## P41212 SiO2(100) on F-43m AlAs(110)
r2SCAN+rVV10 with HSE06 band edges results
valence offset (film less substrate): -2.54 eV
conduction offset (film less substrate): 3.03 eV

## orthorhombic Au₂O₃(110)/cubic Ge(100) interface
r2SCAN+rVV10 with HSE06 band edges results
valence offset (film less substrate): -1.18 eV
conduction offset (film less substrate): 0.649 eV

## cubic SrSe(100)/cubic LuNiSb(100) interface
r2SCAN+rVV10 with HSE06 band edges results
valence offset (film less substrate): -2.71 eV
conduction offset (film less substrate): -0.113 eV

## Fm-3m Li2S(110) on I-42d AgInS2(110)
r2SCAN+rVV10 with HSE06 band edges results
valence offset (film less substrate): -0.977 eV
conduction offset (film less substrate): 1.89 eV

## tetragonal ZnF₂(100)/orthorhombic CaSnO₃(100) interface, lattice match 2
r2SCAN+rVV10 with HSE06 band edges results
valence offset (film less substrate): -1.75 eV
conduction offset (film less substrate): 0.197 eV

## monoclinic La₂SiO₅(100)/monoclinic GdTaO₄(010) interface
r2SCAN+rVV10 with HSE06 band edges results
remark: 4f levels left out
valence offset (film less substrate): 0.349 eV
conduction offset (film less substrate): 0.989 eV

## Fm-3m BaF2(111) on Fm-3m ThO2(111)
r2SCAN+rVV10 with HSE06 band edges results
valence offset (film less substrate): -2.48 eV
conduction offset (film less substrate): 0.322 eV

## Fm-3m BaF2(111) on P63mc CdS(11-20)
r2SCAN+rVV10 with HSE06 band edges results
valence offset (film less substrate): -3.21 eV
conduction offset (film less substrate): 3.43 eV

## tetragonal MgF₂(100)/rhombohedral Sr₃V₂O₈(011̄2) interface
r2SCAN+rVV10 with HSE06 band edges results
valence offset (film less substrate): -3.28 eV
conduction offset (film less substrate): 1.11 eV

## orthorhombic LaGaO₃(001)/rhombohedral BiAlO₃(112̄0) interface
r2SCAN+rVV10 with HSE06 band edges results
valence offset (film less substrate): -0.411 eV
conduction offset (film less substrate): 1.41 eV

## P-4m2 InGaAs2(001) [zincblende (100)] on Fm-3m CrN(100)
r2SCAN+rVV10 with HSE06 band edges results
valence offset (film less substrate): 0.681 eV
conduction offset (film less substrate): -0.378 eV

## orthorhombic Sb₂S₃(100)/cubic C(110) interface
r2SCAN+rVV10 with HSE06 band edges results
valence offset (film less substrate): 0.676 eV
conduction offset (film less substrate): -2.84 eV